Calculated properties

Calculations on GeS4Sn3 in Pm with r2SCAN+rVV10 yield an E_form of -0.5 eV per atom.

Calculations on MgO8Sb4 in P-1 with r2SCAN+D3(BJ)-ATM yield an E_form of -1.5 eV per atom.

Calculations on Lu2TeS in R-3m with optB88-vdW yield an E_form of -1.6 eV per atom.

Calculations on V4Cr3Fe in C2 with MACE-MPA-0 (machine-learned potential) yield an E_form of -0.1 eV per atom.

With r²SCAN, we obtain for AlCaH6Na in F-43m an E_form of -0.3 eV per atom.

With LDA, we obtain for Rb2PdH6 in Fm-3m an E_form of -0.4 eV per atom.

With PBEsol, we obtain for BGaTi3 in Cmcm an E_form of -0.5 eV per atom.

With r²SCAN, we obtain for PtRh2Zn in Cmmm an E_form of -0.2 eV per atom.

With MACE-MPA-0 (machine-learned potential), we obtain for Ag2GaSn in P4/mmm an E_form of 0.0 eV per atom.

With rev-vdW-DF2, we obtain for BrClISc in C2 an E_form of -2.0 eV per atom.

With PET-OMat-S (machine-learned potential), we obtain for AuCuSb in F-43m an E_form of 0.0 eV per atom.

Calculations on GaIr7 in Fm-3m with r2SCAN+rVV10 yield an E_form of -0.1 eV per atom.